Simulation summary

Within r2SCAN, an O atom (bonded to 2 Ga and 2 Zn; 2.90 Å from the defect) at an O vacancy (charge 0; the missing O was bonded to 1 Ga and 2 Zn; nearest metals Ga at 1.6 Å, Zn at 1.6 Å, Zn at 2.8 Å, Zn at 3.0 Å and Zn at 3.3 Å) in amorphous indium gallium zinc oxide with an atomic ratio of In:Ga:Zn = 2:1:1 (remark: such values missed their lab check; a learned potential made the glass) is found to have an oxygen-17 quadrupolar coupling C_Q of -2.36 MHz and a quadrupolar asymmetry parameter η_Q of 0.81.
polar orthorhombic (Pca21) Hf0.5Zr0.5O2 (clamped to the polar phase's (001) plane at +2% biaxial strain, in its own lowest orientation, one quasi-random Hf16Zr16O64 cell) was studied in LDA (remark: not checked against measurements), where its minimum pseudocubic lattice parameter equals 4.929 Å, its length of the middle pseudocubic axis equals 5.097 Å and its largest pseudocubic lattice parameter equals 5.302 Å.
Within r2SCAN+rVV10//rev-vdW-DF2, CH2C(C)C(C)CH2 adsorbed on O-precovered Ru(0001) with 3.9 O atoms per nm² (supercell area of 1.02 nm²) (remark: the same calculation in rev-vdW-DF2 missed its lab check on clean surfaces; the layer rearranges into a higher form than its reference, and a lower one may exist) is found to have a ΔE_form (ref. CH4(g) and H2(g)) of 6.90 eV and a change in adsorbate binding energy from the clean surface (positive = weakened, negative = strengthened) of 1.05 eV.
the gas-phase ion-pair formation e⁻ + GaMe3(NMe3) → GaMe2(NMe3)⁺ + CH3⁻ + e⁻ was studied in B2GP-PLYP-D3(BJ)//ωB97X-D3(BJ) (remark: not checked against measurements), where its 0 K thermochemical limit for the reaction equals 8.01 eV.
the gas-phase dissociative ionization e⁻ + Ni(CO)(CNMe) → Ni(CNMe) + CO⁺ + 2 e⁻ (CNMe: methyl isocyanide) was studied in B2GP-PLYP-D3(BJ)//ωB97X-D3(BJ) (remark: not checked against measurements), where its 0 K thermochemical limit for the reaction equals 16.50 eV.
a Ge vacancy near the interface of coherently strained Si0.75Ge0.25 on a Si(001) substrate (3.4 angstroms inside the Si0.75Ge0.25 from interface 1, at a site with 2 Ge and 2 Si bonds) was studied in HISS (remark: one site in one model; includes a wider rearrangement of the stack; the same calculation in HSE06 missed its lab check), where its E(0/-1) − E_V, with E_V of Si0.75Ge0.25 equals 0.66 eV and its E(-1/-2) − E_V, with E_V of Si0.75Ge0.25 equals 0.95 eV.
An In atom (bonded to 6 O; 3.91 Å from the defect) at interstitial H (charge -1; as a hydroxyl; nearest metals In at 2.7 Å, In at 2.8 Å, In at 2.9 Å, In at 3.0 Å and In at 3.1 Å) in a-In2O3 was studied in r2SCAN (remark: not checked against measurements; a learned potential made the glass; it may ionize in a larger cell; metals trap two of the electrons, and in HSE06 such forms are almost never as stable as charge +1; without the cell's charged background, about 0.2 eV higher per unit of positive charge; with the core hole its sign may differ), where its In 1s XPS binding energy shift (initial-state approximation) referenced to the mean of all In sites in the defect-free film equals 0.21 eV and its initial-state In 1s core-level shift (CLS) from the same atom's binding energy in the pristine structure equals 0.05 eV.
Within HSE06 on r2SCAN geometries, aluminum interstitial in amorphous MgSiO3 (q = +3, cell-to-cell mean) (remark: not checked against measurements; a learned potential made the glass; a lower path may be missing) is found to have an activation barrier for moving 10 Å from the ground-state site of 4.09 eV.
A Ga atom (bonded to 3 N at 1.97 to 2.12 Å and 1 Ga at 2.63 Å; 1.8 Å from the defect's centre; 6.2 Å into the GaN from the interface at the Ga face (0001) of GaN) at an N vacancy (charge -1; 5.9 Å into the GaN from the interface at the N face (000-1) of GaN) in a stack of GaN with SiO2 films on its polar faces was studied in HSE06 ΔSCF (remark: atoms' shifts narrowly missed their lab check; one small model of the interface), where its defect-induced shift in the Ga 2p binding energy of the same atom equals -0.77 eV.
Intact adsorbed butanal on a-Al2O3 (7.2 OH/nm²) (θ = 0.90 nm⁻²) was studied in r2SCAN on r2SCAN+rVV10 geometries (remark: one small patch, and a learned potential made the glass; the surface is metastable, as it has a lower form), where its ΔE_vac relative to the adsorbate-free surface equals -0.87 eV.
cyclo[CH2CH2CHCHCH2CHCHCH]* → cyclo[CCH2CH2CHCHCH2CHCH]* + H* on Rh(211) was studied in optB88-vdW//rev-vdW-DF2 (remark: not checked against measurements), where its ΔE_rxn (species adsorbed separately) equals -0.14 eV.
the gas-phase dissociative electron attachment e⁻ + Mg(vinyl)2 → Mg(vinyl) + C2H3⁻ was studied in ωB97M-V//ωB97X-D3(BJ) (remark: not checked against measurements), where its 0 K thermochemical limit for the reaction equals 2.45 eV.
Within r2SCAN+rVV10, single Fe atom on freestanding 1T-HfS2 monolayer with one S vacancy in the top S layer (at the saddle point for penetration through the sheet) is found to have an atom height above the monolayer mid-plane of -0.10 Å, a Bader charge on the Fe atom of -0.05 e, a nearest-neighbour Fe–S distance of 2.38 Å, a nearest-neighbour Fe–Hf distance of 2.48 Å and a distortion energy of the sheet of 0.39 eV.
Within optB88-vdW//rev-vdW-DF2, AlH2(N(CH3)2) adsorption on Al-terminated Al3Ti(110) (remark: the same calculation in rev-vdW-DF2 missed its lab check on binding energies; some starts fell apart, so it may be short-lived) is found to have a G_ads (harmonic), 10 Pa, 200 °C of -0.85 eV, a G_ads (harmonic), 10 Pa, 300 °C of -0.57 eV and a G_ads (harmonic), 10 Pa, 400 °C of -0.29 eV.
Within harmonic transition-state theory on rev-vdW-DF2, the reaction SiH3Cl* → SiH2Cl* + H* on Si-terminated CoSi2(111) precovered with 5.4 SiCl per nm² (1.12 nm² cell) (remark: this method missed its lab check on clean surfaces' barriers; DFT didn't follow the whole path) is found to have a log10(k_f/s⁻¹) at 200 °C of 4.5, a log10(k_f/s⁻¹) at 300 °C of 5.6, a log10(k_f/s⁻¹) at 400 °C of 6.5 and a base-10 logarithm of the per-site reverse rate constant in s⁻¹ at 300 °C and unit coverages of 2.0.
the gas-phase reaction Hf(CH3O)3Cp + Si(OH)(CH3)(OSiH3)2 → Hf(OSi(CH3)(OSiH3)2)(CH3O)2Cp + CH3OH (second reactant: a molecular model of a silanol beside a methyl; surface modeled: a low-k organosilicate) was studied in PW6B95-D3(BJ)//ωB97X-D3(BJ) (remark: not checked against measurements; the saddle lies below the separated products), where its activation enthalpy ΔH‡ at 298 K for the singlet pathway from isolated reactants equals -53.0 kJ/mol.